Calculations on a neutral aluminum monovacancy (VAl) (next to 6 Al and 8 Sc) in Al₃IrSc₄ (Pmmm) (relative to the pure elements, supercell of 32 atoms) with MS-B86bl (remark: doubtful: it includes the strain energy of another functional's geometry) yield a ΔE_f of 1.59 eV.